Computed values

Within LAK on r²SCAN geometries, an O atom (bonded to 2 In and 2 Zn; 2.72 Å from the defect) at an O vacancy with one H 4.0 Å away (charge +1; as H on metal; the missing O was bonded to 1 In and 2 Zn; the metals nearest to the vacant site are Zn at 1.8 Å, In at 2.2 Å, Zn at 2.3 Å, In at 2.8 Å and Ga at 3.1 Å) in melt-quenched amorphous InGaZnO4 (quench rate 270 K/ps) (remark: such values missed their lab check; a learned potential made the glass; includes a lasting rearrangement of the glass; the sign means little, as η is near 1) is found to have a ¹⁷O NMR quadrupolar coupling parameter C_Q of -2.21 MHz.
Within r2SCAN meta-GGA, an O atom (bonded to 1 In and 3 Zn; 3.02 Å from the defect) at interstitial H (charge -1; as a hydroxyl; nearest metals Zn at 2.2 Å, In at 2.4 Å, In at 2.6 Å, Zn at 2.7 Å and Zn at 2.8 Å) in amorphous InGaZnO_x (In/Ga/Zn molar ratio 2/1/3) (remark: such values missed their lab check; a learned potential made the glass; it may ionize in a larger cell; metals trap two of the electrons, and in HSE06 such forms are almost never as stable as charge +1) is found to have a ¹⁷O NMR quadrupolar coupling parameter C_Q of 1.56 MHz and an electric field gradient asymmetry parameter of 0.73.
An O atom (bonded to 4 Zn; 3.18 Å from the defect) at interstitial H (charge -1; as a hydroxyl; nearest metals Zn at 2.3 Å, Zn at 2.7 Å, Zn at 2.7 Å, Ga at 2.8 Å and In at 2.8 Å) in amorphous InGaZnO_x (In/Ga/Zn molar ratio 1/1/4) was studied in r2SCAN meta-GGA (remark: such values missed their lab check; a learned potential made the glass; metals trap two of the electrons, and in HSE06 such forms are almost never as stable as charge +1; includes a lasting rearrangement of the glass), where its ¹⁷O NMR quadrupolar coupling parameter C_Q equals -2.54 MHz and its electric field gradient asymmetry parameter equals 0.42.
Within HSE06 on r²SCAN geometries, an O atom (bonded to 4 In at 2.08 to 2.25 Å) in indium gallium oxide (amorphous, 3 In per 1 Ga) (pristine structure from quench run 5) (remark: such values missed their lab check; a learned potential made the glass; the sign means little, as η is near 1) is found to have a ¹⁷O NMR quadrupolar coupling parameter C_Q of 2.34 MHz.
Within HSE06 on r²SCAN geometries, an O atom (bonded to 4 In at 2.14 to 2.29 Å) (the higher in coupling of 2 such) in non-crystalline In2O3 (pristine structure from quench run 5) (remark: such values missed their lab check; a learned potential made the glass) is found to have a ¹⁷O NMR quadrupolar coupling parameter C_Q of 2.21 MHz.
An O atom (bonded to 2 Ga and 1 Zn; 2.49 Å from the defect) at an O vacancy holding two H (charge 0; as two H on metals; the missing O was bonded to 3 Ga; nearest metals Ga at 1.7 Å, Ga at 1.9 Å, Ga at 2.3 Å, Ga at 3.3 Å and Ga at 3.4 Å) in gallium zinc oxide (amorphous, 5 Ga per 1 Zn) was studied in LAK on r²SCAN geometries (remark: such values missed their lab check; a learned potential made the glass), where its ¹⁷O NMR quadrupolar coupling parameter C_Q equals 5.68 MHz.
Within HSE06 on r²SCAN geometries, an O atom (bonded to 4 In; 3.95 Å from the defect) at an O vacancy holding one H (charge +1; as H on metal; the missing O was bonded to 1 In, 1 Ga and 1 Zn; nearest metals Ga at 1.8 Å, Zn at 2.0 Å, In at 2.2 Å, In at 3.3 Å and In at 3.7 Å) in amorphous InGaZnO_x (In/Ga/Zn molar ratio 10/1/1) (remark: such values missed their lab check; a learned potential made the glass; the structure isn't a minimum in HSE06) is found to have a ¹⁷O NMR quadrupolar coupling parameter C_Q of -3.67 MHz.
Within r2SCAN meta-GGA, an O atom (bonded to 1 Ga and 3 Zn; 3.63 Å from the defect) at interstitial H (charge -1; as a hydroxyl; nearest metals Zn at 2.3 Å, Zn at 2.4 Å, Ga at 2.6 Å, Zn at 2.6 Å and In at 3.0 Å) in amorphous InGaZnO_x (In/Ga/Zn molar ratio 1/3/6) (remark: such values missed their lab check; a learned potential made the glass; metals trap two of the electrons, and in HSE06 such forms are almost never as stable as charge +1; includes a lasting rearrangement of the glass) is found to have a ¹⁷O NMR quadrupolar coupling parameter C_Q of 3.97 MHz and an electric field gradient asymmetry parameter of 0.15.
Within HSE06 on r²SCAN geometries, an O atom (bonded to 3 In and 1 Ga at 1.98 to 2.47 Å) in amorphous InGaZnO_x (In/Ga/Zn molar ratio 2/3/1) (pristine structure from quench run 3) (remark: such values missed their lab check; a learned potential made the glass) is found to have a ¹⁷O NMR quadrupolar coupling parameter C_Q of 2.98 MHz.
Within r2SCAN meta-GGA, an O atom (bonded to 3 Zn; 3.46 Å from the defect) at an O vacancy (charge +2; the missing O was bonded to 1 Ga and 3 Zn; nearest metals Zn at 2.3 Å, Zn at 2.8 Å, Zn at 3.3 Å, Zn at 3.3 Å and Zn at 3.6 Å) in gallium zinc oxide (amorphous, 1 Ga per 2 Zn) (remark: such values missed their lab check; a learned potential made the glass; includes a lasting rearrangement of the glass) is found to have a ¹⁷O NMR quadrupolar coupling parameter C_Q of 5.06 MHz and an electric field gradient asymmetry parameter of 0.58.
Within r2SCAN meta-GGA, an O atom (bonded to 1 Ga and 2 Zn; 3.07 Å from the defect) at an O vacancy (charge 0; the missing O was bonded to 1 Ga and 2 Zn; nearest metals Ga at 1.5 Å, Zn at 1.6 Å, Zn at 1.8 Å, Zn at 2.9 Å and Zn at 3.8 Å) in gallium zinc oxide (amorphous, 1 Ga per 1 Zn) (remark: such values missed their lab check; a learned potential made the glass) is found to have a ¹⁷O NMR quadrupolar coupling parameter C_Q of 4.86 MHz and an electric field gradient asymmetry parameter of 0.33.
Within r2SCAN meta-GGA, an O atom (bonded to 3 In, 1 Ga and 1 Zn; to 1 In, 1 Ga and 1 Zn without the defect; 3.82 Å from the defect) at an O vacancy (charge +2; the missing O was bonded to 1 In, 1 Ga and 1 Zn; nearest metals In at 2.1 Å, Ga at 2.1 Å, Zn at 2.4 Å, In at 3.2 Å and Ga at 3.3 Å) in amorphous InGaZnO_x (In/Ga/Zn molar ratio 3/1/1) (remark: such values missed their lab check; a learned potential made the glass; the sign means little, as η is near 1) is found to have a ¹⁷O NMR quadrupolar coupling parameter C_Q of -2.66 MHz and an electric field gradient asymmetry parameter of 0.94.
An O atom (bonded to 1 In and 2 Ga; 3.45 Å from the defect) at interstitial H (charge +1; as a hydroxyl; nearest metals In at 2.6 Å, In at 2.6 Å, In at 3.0 Å, In at 3.4 Å and In at 3.4 Å) in amorphous In-Ga oxide (In:Ga = 1:1) was studied in HSE06 on r²SCAN geometries (remark: such values missed their lab check; a learned potential made the glass), where its ¹⁷O NMR quadrupolar coupling parameter C_Q equals 6.95 MHz.
An O atom (bonded to 3 In and 1 Zn; 3.12 Å from the defect) at an O vacancy (charge 0; the missing O was bonded to 2 In and 2 Zn; nearest metals In at 1.5 Å, In at 2.0 Å, Zn at 2.5 Å, Zn at 2.9 Å and Zn at 3.0 Å) in amorphous In-Zn oxide (In:Zn = 1:3) was studied in r2SCAN meta-GGA (remark: such values missed their lab check; a learned potential made the glass; includes a lasting rearrangement of the glass), where its ¹⁷O NMR quadrupolar coupling parameter C_Q equals 2.35 MHz and its electric field gradient asymmetry parameter equals 0.40.
Within r2SCAN meta-GGA, an O atom (bonded to 2 In and 2 Zn; 3.84 Å from the defect) at interstitial H (charge +1; as a hydroxyl; nearest metals In at 2.5 Å, Ga at 2.5 Å, In at 2.6 Å, In at 2.7 Å and Zn at 2.8 Å) in amorphous InGaZnO_x (In/Ga/Zn molar ratio 3/1/2) (remark: such values missed their lab check; a learned potential made the glass) is found to have a ¹⁷O NMR quadrupolar coupling parameter C_Q of -2.33 MHz and an electric field gradient asymmetry parameter of 0.24.
Within HSE06 on r²SCAN geometries, an O atom (bonded to 3 In and 1 Zn; 2.94 Å from the defect) at an O vacancy holding one H (charge +1; as H on metal; the missing O was bonded to 2 In and 2 Zn; nearest metals Zn at 1.9 Å, In at 2.1 Å, In at 2.2 Å, Zn at 2.3 Å and Zn at 3.0 Å) in indium zinc oxide (amorphous, 1 In per 1 Zn) (remark: such values missed their lab check; a learned potential made the glass) is found to have a ¹⁷O NMR quadrupolar coupling parameter C_Q of -3.64 MHz.
Within r2SCAN meta-GGA, an O atom (bonded to 2 In and 1 Ga; 3.89 Å from the defect) at interstitial H (charge +1; as a hydroxyl; nearest metals Ga at 2.4 Å, Ga at 2.5 Å, Ga at 2.6 Å, Ga at 2.8 Å and Ga at 3.1 Å) in indium gallium oxide (amorphous, 1 In per 5 Ga) (remark: such values missed their lab check; a learned potential made the glass; includes a lasting rearrangement of the glass) is found to have a ¹⁷O NMR quadrupolar coupling parameter C_Q of 5.09 MHz and an electric field gradient asymmetry parameter of 0.79.
Within LAK on r²SCAN geometries, an O atom (bonded to 1 In and 2 Ga; 3.04 Å from the defect) at an O vacancy holding one H (charge +1; as H on metal; the missing O was bonded to 2 In and 1 Ga; nearest metals In at 1.9 Å, In at 2.1 Å, Ga at 2.8 Å, Zn at 3.3 Å and Ga at 3.4 Å) in amorphous InGaZnO_x (In/Ga/Zn molar ratio 1/3/2) (remark: such values missed their lab check; a learned potential made the glass) is found to have a ¹⁷O NMR quadrupolar coupling parameter C_Q of 5.27 MHz.
Within HSE06 on r²SCAN geometries, an O atom (bonded to 1 In and 2 Ga at 1.85 to 2.27 Å) in amorphous In-Ga-Zn oxide (In:Ga:Zn = 1:4:1) (defect-free, quenched sample 3) (remark: such values missed their lab check; a learned potential made the glass; the sign means little, as η is near 1) is found to have a ¹⁷O NMR quadrupolar coupling parameter C_Q of -6.37 MHz.
An O atom (bonded to 1 In and 2 Ga at 1.83 to 2.12 Å) (the lower in coupling of 2 such) in indium gallium oxide (amorphous, 1 In per 2 Ga) (pristine structure from quench run 3) was studied in HSE06 on r²SCAN geometries (remark: such values missed their lab check; a learned potential made the glass), where its ¹⁷O NMR quadrupolar coupling parameter C_Q equals 4.66 MHz.
Within LAK on r²SCAN geometries, an O atom (bonded to 2 In and 2 Zn; 3.00 Å from the defect) at an O vacancy holding one H (charge -1; as H on metal; the missing O was bonded to 2 In and 1 Zn; nearest metals In at 1.7 Å, Zn at 1.8 Å, In at 2.6 Å, Zn at 2.8 Å and In at 3.0 Å) in indium zinc oxide (amorphous, 1 In per 5 Zn) (remark: such values missed their lab check; a learned potential made the glass; it may ionize in a larger cell; metals trap two of the electrons, and in HSE06 such forms are almost never as stable as charge +1) is found to have a ¹⁷O NMR quadrupolar coupling parameter C_Q of 2.14 MHz.
Within r2SCAN meta-GGA, an O atom (neighbours Ga at 1.88 Å (which has 5 O), Zn at 2.04 Å (4 O), In at 2.18 Å (4 O), In at 2.25 Å (6 O); 2.43 Å from the defect) at an O vacancy (charge +2; the missing O was bonded to 2 In and 1 Zn; nearest metals In at 1.7 Å, In at 2.4 Å, Zn at 2.8 Å, Ga at 3.1 Å and Zn at 3.5 Å) in amorphous InGaZnO_x (In/Ga/Zn molar ratio 2/1/2) (remark: such values missed their lab check; a learned potential made the glass) is found to have a ¹⁷O NMR quadrupolar coupling parameter C_Q of 2.75 MHz and an electric field gradient asymmetry parameter of 0.42.
Within r2SCAN meta-GGA, an O atom (bonded to 1 Ga and 3 Zn at 1.84 to 2.10 Å) in gallium zinc oxide (amorphous, 2 Ga per 1 Zn) (pristine structure from quench run 6) (remark: such values missed their lab check; a learned potential made the glass) is found to have a ¹⁷O NMR quadrupolar coupling parameter C_Q of -2.64 MHz and an electric field gradient asymmetry parameter of 0.16.
An O atom (bonded to 2 In and 2 Zn; 2.75 Å from the defect) at an O vacancy (charge 0; the missing O was bonded to 1 In and 3 Zn; nearest metals In at 1.8 Å, Zn at 1.9 Å, Zn at 2.1 Å, Zn at 2.7 Å and Zn at 3.7 Å) in amorphous InGaZnO_x (In/Ga/Zn molar ratio 5/1/6) was studied in HSE06 on r²SCAN geometries (remark: such values missed their lab check; a learned potential made the glass), where its ¹⁷O NMR quadrupolar coupling parameter C_Q equals -2.11 MHz.